Task: estimate the r²SCAN result for an In atom (neighbours O at 2.08, 2.13, 2.13, 2.22 and 2.39 Å; nearest metal Zn at 3.13 Å; 2.81 Å from the defect) at an O vacancy with one H 3.2 Å away (charge 0; as H on metal; the missing O was bonded to 3 In and 1 Ga; the metals nearest to the vacant site are In at 1.9 Å, Zn at 2.1 Å, In at 2.3 Å, Ga at 3.0 Å and Ga at 3.5 Å) in a-InGaZnO₄ at a low density of 5.53 g/cm³ (remark: not checked against measurements; a learned potential made the glass; this method's Ga and In couplings were 30 to 70% too small in two measured radicals; the isotropic part lacks core polarization; this form is never the stable one in HSE06).
Answer: a_iso(¹¹⁵In) 310 MHz, ¹¹⁵In hyperfine coupling tensor principal component (smallest in magnitude) 304 MHz, intermediate-magnitude principal value of the ¹¹⁵In hyperfine tensor 304 MHz and ¹¹⁵In hyperfine coupling tensor principal component (largest in magnitude) 323 MHz